crystal & symmetry & theory & result \\
\hline
ScIr2Sn2 & Pmmn & r2SCAN meta-GGA & nearest neighbours (Ir–Sn) 2.70 Å; nearest neighbours (Sc–Ir) 2.74 Å \\
TaNbO4 & I41md & r2SCAN meta-GGA & hole mass (in the ab plane) 5.0 m_e; hole mass (along c) 0.66 m_e \\
Nb6Cr5Mn & Immm & r2SCAN meta-GGA & nearest neighbours (Nb–Cr) 2.67 Å; nearest neighbours (Nb–Mn) 2.67 Å \\
YMg4Ag2 & P42/mnm & r2SCAN meta-GGA & mean Bader charge (Y) 1.63 e; mean Bader charge (Mg) 1.23 e; mean Bader charge (Ag) -3.27 e \\